Task: estimate the HSE06 result for the As_{Ga}-Sn_{Ga} complex in zinc blende gallium(III) arsenide (space group F-43m) (charge 0, spin 1/2, about Cs symmetry, nucleus: As with 3 Ga at 2.43 to 2.45 Å and 1 As at 2.51 Å, 2.51 Å from the atom with the most spin, mean of 2 alike) (remark: the isotropic part lacks core polarization; in a test radical the isotropic part was over 25% off the all-electron value).
Answer: ⁷⁵As hyperfine principal component A_1 (ordered by increasing magnitude) 78.7 MHz, ⁷⁵As hyperfine principal component A_2 (ordered by magnitude) 78.8 MHz and ⁷⁵As principal hyperfine coupling constant of largest magnitude 175 MHz